In experiments on unstrained ZrN (Fm-3m), the density is 7.32 g/cm³ (theoretical density). At the DFT (PBEsol) level, zirconium mononitride (ZrN) (space group P63/mmc) (+1% strain applied along the [0001] axis) shows a unit cell dimension a of 3.157 Å, a c-axis lattice parameter of 5.492 Å, a calculated density of 7.374 g/cc, an avg. NN distance rNN of 2.282 Å, a shortest N nearest-neighbour distance of 2.282 Å and a distance from nitrogen to the furthest atom in its first coordination sphere of 2.282 Å.

According to DFT (PBEsol), Au4C3 (space group R-3m) (at a pressure of 7.5 GPa) has a unit cell dimension a of 3.134 Å, a c-axis lattice parameter of 33.16 Å, a calculated density of 14.55 g/cc, an avg. NN distance rNN of 2.072 Å, a shortest Au nearest-neighbour distance of 2.024 Å and a distance from gold to the furthest atom in its first coordination sphere of 2.241 Å.

According to DFT (PBEsol), BaCoOSe (space group Cmcm) (ε_biax = +2.4% in the (001) plane) has a near-Fermi-level density of states (DOS, window half-width ≈ 0.2 eV) of 0.570 states/eV per atom, a spin polarization near the Fermi level of -67.69 %, a maximum spin magnetic moment on a single atom of 2.280 μB, a strain energy Es of 9.637 meV/atom and a ⟨σ∥⟩ (tension positive) of 3.166 GPa.

According to EAM (force field), Cu3Ni2 (space group C2/m) (-2% strain applied along the [100] axis) has a strain energy Es of 3.505 meV/atom and a uniaxial tensile stress (negative in compression) of -4.936 GPa.